DFT results

## GeSiS3 [P21/c], at 600 K
r2SCAN+rVV10 results
κ$_{L}$,a: 0.64 W m⁻¹ K⁻¹
LTC along the b-axis: 0.63 W m⁻¹ K⁻¹
lattice thermal conductivity along the c axis: 1.8 W m⁻¹ K⁻¹

## KAuSe$_{2}$ [No. 127]
r2SCAN+rVV10 results
distance to the convex hull: 0.0 meV/atom
crystal binding energy relative to isolated atoms: 3.22 eV atom⁻¹
D$_{calc}$: 6.09 g/cm³
formation energy E$_{f}$ calculated with spin–orbit coupling (SOC): -0.689 eV atom⁻¹